First-principles data

We ran LAK with a full core hole on r²SCAN geometries on an O atom (neighbours Zn at 1.89 Å (which has 4 O), Zn at 1.95 Å (5 O), In at 2.02 Å (5 O); 3.09 Å from the defect) at an O vacancy (charge +2; the missing O was bonded to 1 In, 1 Ga and 2 Zn; nearest metals In at 2.4 Å, Zn at 2.4 Å, Ga at 2.6 Å, Zn at 3.0 Å and Zn at 3.2 Å) in amorphous InGaZnO4 generated with a cooling rate of 270 K/ps (1 eV broadening, energies calibrated against the measured ZnO peak) (remark: such values missed their lab check; a learned potential made the glass) and found that its O K-edge absorption onset at a cross section of 0.25 Mb is 530.89 eV, its O K-edge XAS intensity-weighted average energy (IWAE, 528–548 eV) is 538.37 eV, its oxygen K-edge absorption peak energy (1st of 3 peaks) is 533.6 eV, its E_peak (O K-edge XAS, 2nd of 3 peaks) is 536.5 eV and its O K-edge absorption peak energy (3rd of 3 peaks) is 541.5 eV.